Computed values

Q: What does rev-vdW-DF2//r2SCAN+rVV10 give for the reaction GeH4(g) → GeH3* + H* (dissociative adsorption) at facing atoms of two dimer rows (bare Si and bare Si) on clean Si(001) 2×1 (2.36 nm² surface cell) (remark: r2SCAN+rVV10 missed its lab check on barriers; a state with two lone dangling bonds may have a lower, spin-polarized form)?
A: The energy barrier measured from the adsorbed state is 0.02 eV, the ΔETS with reactants at infinite separation as reference is -0.40 eV, the reverse barrier is 1.35 eV and the energetic span δE, max(Ej − Ei) with state j after state i is 0.02 eV.

Q: What does HSE06-D3(BJ)//r2SCAN+rVV10 give for the etch step (*N)SiF3 + H2O(g) → *NH + SiF3(OH)(g) (H2O breaking the last Si-N back bond; once the site has reacted with 2 HF) on β-Si3N4(0001) with a mixed termination of 6.0 OH nm⁻² and 6.0 NH nm⁻² (1.50 nm² surface cell) (remark: r2SCAN+rVV10 missed its lab check on barriers; the surface is metastable, as it has a lower form)?
A: The activation energy Ea with respect to the adsorbed reactant state is 1.55 eV, the saddle-point energy relative to the separated-reactant asymptote is 0.99 eV and the transition-state energy relative to the adsorbed products is 2.09 eV.

Task: estimate the r2SCAN+rVV10 result for the reaction O-H* + SiMeCl3 → O-SiMeCl2* + HCl (first ligand exchange) on α-cristobalite SiO2(101) at a hydroxyl coverage of 4.9 nm⁻² (one OH per silanol Si) (1.63 nm² supercell) (remark: this method missed its lab check on barriers).
Answer: reaction barrier with respect to the adsorbed initial state 0.83 eV, saddle-point energy relative to the reactant asymptote 0.33 eV, transition-state energy relative to the adsorbed products 1.25 eV and effective barrier with desorption included (largest climb from any state to a later one along the reaction path) 0.83 eV

Q: What does HSE06-D3(BJ)//r2SCAN+rVV10 give for the reaction Cl* + H* → HCl(g) (recombinative desorption) at the two atoms of one dimer (Ge-Cl and Ge-H) on otherwise H-covered Si(001)-2×1, with its top two layers of Ge (2.36 nm² surface cell) (remark: r2SCAN+rVV10 missed its lab check on barriers)?
A: The E_act is 1.82 eV, the barrier for the back reaction of the adsorbed products is 0.06 eV and the overall reaction barrier, maximum energy rise from any state to a subsequent state, including product desorption is 2.10 eV.

Q: What does optB88-vdW//r2SCAN+rVV10 give for the reaction C3H9OSi* + H* → C3H10OSi at a full inhibitor layer of chlorotrimethylsilane (bound by SiMe3Cl + H* → SiC3H9* + HCl; 2.7 per nm²) on a-Al2O3 with a surface OH coverage of 7.2 per nm² (1.11 nm² supercell) (remark: r2SCAN+rVV10 missed its lab check on layers' densities and losses; one patch of a glass that a learned potential made; the slab has a lower form)?
A: The ΔE‡ is 0.39 eV, the energy of reaction to the adsorbed products is 0.24 eV, the E_rxn, separated final state is 1.38 eV and the gaseous product desorption energy is 1.14 eV.

Task: estimate the RPBE//r2SCAN+rVV10 result for the etch step *AlBr + HBr(g) → *AlBr-Br + H (on 1 N) (HBr splitting its H-Br bond; once the site has reacted with 1 HBr) on AlN(10-10) (clean surface) (0.93 nm² surface cell) (remark: not checked against measurements; a barrierless path may exist).
Answer: activation barrier (from an intermediate) 0.22 eV and saddle-point energy relative to the separated-reactant asymptote -0.21 eV

Task: estimate the r2SCAN+rVV10 result for the reaction C3H9OSi* + H2O → C3H10OSi + OH* at a full inhibitor layer of (dimethylamino)trimethylsilane (bound by SiMe3(NMe2) + H* → SiC3H9* + C2H7N; 2.5 per nm²) on amorphous HfO2 with 6.7 OH per nm² (1.19 nm² cell) (remark: this method missed its lab check on layers' densities and losses; one patch of a glass that a learned potential made).
Answer: reaction barrier from the adsorbed state 1.08 eV, ΔE‡ relative to the separated reactants 0.07 eV, energy change of reaction from isolated reactants to adsorbed products -0.19 eV, reaction energy from the separated reactants to the separated products 0.47 eV and gaseous product desorption energy 0.66 eV